According to DFT-r2SCAN, the (1 0 0) surface plane of CdGa₆GeAs₈ (space group No. 44) has an E_surf of 0.64 J/m^2. According to DFT-r2SCAN, the (103) surface of MnPt2 (space group I4/mmm) has an E_surf of 1.66 J/m^2. According to DFT-r2SCAN, the (150) surface of SmCoSi2 (space group Cmcm) (no spin) has an E_surf of 1.58 J/m^2. According to r2SCAN+D4, the (4 0 1̄) surface plane of diarsenic triselenide (space group No. 12) has an E_surf of 0.24 J/m^2.